Calculated properties

[SCAN] 4H-germanium carbide in P63mc, hexagonal, ε_biax = -1% in the (0001) plane: hole mass (harmonic mean over directions) = 0.433 m_e, energy relative to the unstrained cell = 4.549 meV/atom, mean in-plane stress, positive in tension = -5.412 GPa
[DFT-r2SCAN] marcasite-type RuAs2 in Pnnm, +3% biaxial strain in the (001) plane: hole mass (harmonic mean over directions) = 1.023 m_e, energy relative to the unstrained cell = 36.66 meV/atom, mean in-plane stress, positive in tension = 10.91 GPa
[DFT-r2SCAN] PbBe3O4 in P-62c, hexagonal (remark: doubtful): hole mass (harmonic mean over directions) = 2.124 m_e
[r2SCAN+D3(BJ)] Ga3AlN4 in R-3m, +0.75% biaxial strain in the (0001) plane (remark: doubtful): hole mass (harmonic mean over directions) = 0.711 m_e
[DFT-PBE] Ruddlesden-Popper distrontium titanate, ε_biax = -1% in the (110) plane (remark: doubtful): hole mass (harmonic mean over directions) = 1.514 m_e
[DFT-PBE] CuInCl4 in R-3m, rhombohedral (remark: doubtful): hole mass (harmonic mean over directions) = 3.287 m_e
[DFT-PBEsol] Mg2SnSiO6 in R3, rhombohedral: hole mass (harmonic mean over directions) = 2.172 m_e, shear modulus (Hill average) = 95.51 GPa, Young's modulus (Hill average) = 240.3 GPa, elastic constant C11 = 349.4 GPa, elastic constant C12 = 135.8 GPa
[rev-vdW-DF2] ScGe2SbTe5 in P3m1, +3% biaxial strain in the (0001) plane: hole mass (harmonic mean over directions) = 0.123 m_e, energy relative to the unstrained cell = 12.15 meV/atom, mean in-plane stress, positive in tension = 2.179 GPa
[DFT-PBE] NaLiCl2 in P4/mmm, tetragonal (remark: doubtful): hole mass (harmonic mean over directions) = 1.272 m_e
[DFT-PBEsol] Hf2ZrS2Se4, 2D sheet: hole mass (harmonic mean over directions) = 0.186 m_e
[optB88-vdW] KLiTaNbO6 in C2, on the lattice of LiAgTaNbO6: hole mass (harmonic mean over directions) = 1.701 m_e
[DFT-PBE] Zr3HfO8 in I-42m, tetragonal (remark: doubtful): hole mass (harmonic mean over directions) = 1.520 m_e
[GLLB-SC] diantimony triselenide (Sb2Se3) in Pnma, orthorhombic, -0.75% strain applied along the [010] axis: hole mass (harmonic mean over directions) = 0.495 m_e
[revTPSS] Ru4GeSi3 in R3, rhombohedral (remark: doubtful: the gap is so narrow that the bands may be inverted): hole mass (harmonic mean over directions) = 1.932 m_e
[mBJ] CdZnSc4O8 in F-43m, cubic, at a pressure of 20 GPa: hole mass (harmonic mean over directions) = 1.248 m_e
[DFT (LDA)] nitratine (NaNO3) in R-3c, at 4 GPa (remark: doubtful): hole mass (harmonic mean over directions) = 6.172 m_e
[DFT-PBEsol] LiNbCl6 in R-3: hole mass (harmonic mean over directions) = 1.402 m_e, shear modulus (Hill average) = 10.55 GPa, Young's modulus (Hill average) = 25.37 GPa, elastic constant C11 = 24.85 GPa, elastic constant C12 = 4.86 GPa
[revPBE] MgGe3O4 in Amm2, orthorhombic: hole mass (harmonic mean over directions) = 1.408 m_e
[DFT-PBEsol] BaSrTi2O6 in Fm-3m, -1.5% uniaxial strain along [111]: hole mass (harmonic mean over directions) = 1.139 m_e, energy relative to the unstrained cell = 2.613 meV/atom, uniaxial stress, positive in tension = -4.567 GPa
[r2SCAN+D4] anhydrous lithium hydroxide (LiOH) in P4/nmm, tetragonal: hole mass (harmonic mean over directions) = 1.877 m_e
[DFT (LDA)] Ag2TaNbO6 in R3, rhombohedral: hole mass (harmonic mean over directions) = 1.753 m_e
[DFT-PBEsol] Zn7S5Se2 in I-4m2, tetragonal, shear strain of +1.12% between the [001] and [100] directions: hole mass (harmonic mean over directions) = 0.346 m_e, energy relative to the unstrained cell = 0.360 meV/atom, shear stress = 0.508 GPa
[PBE+D3(BJ)] WMoS2Se2 in P3m1, trigonal, at a pressure of 2 GPa: hole mass (harmonic mean over directions) = 0.714 m_e
[DFT-PBE] MgCdW2O8 in P2 (remark: doubtful): hole mass (harmonic mean over directions) = 2.334 m_e
[DFT (LDA)] α-trisilicon tetranitride, -2.4% strain applied along the [0001] axis: hole mass (harmonic mean over directions) = 1.240 m_e
[r2SCAN+rVV10] CaCo2O4 in Pmmn (remark: doubtful): hole mass (harmonic mean over directions) = 5.628 m_e
[revTPSS] AuBiCl4 in Cmmm (remark: doubtful): hole mass (harmonic mean over directions) = 1.314 m_e
[DFT-r2SCAN] cubic lanthanum aluminium oxide, ε_biax = -2% in the (111) plane (remark: doubtful): hole mass (harmonic mean over directions) = 0.911 m_e
[r2SCAN+rVV10] indium orthophosphate (InPO4) in P3121, trigonal, shear strain of +3% between the [1-100] and [11-20] directions (remark: doubtful): hole mass (harmonic mean over directions) = 3.562 m_e
[DFT-PBE] Sr2HfZrO6 in I4/m, tetragonal, ε_biax = -1% in the (001) plane (remark: doubtful): hole mass (harmonic mean over directions) = 2.453 m_e
[DFT-r2SCAN] CdMnSe2 in Cm, monoclinic, +0.75% strain applied along the [001] axis (remark: doubtful): hole mass (harmonic mean over directions) = 0.452 m_e
[DFT (LDA)] Cd3ZnBr8, 2D sheet, in the Cd3ZnCl8 lattice: hole mass (harmonic mean over directions) = 0.585 m_e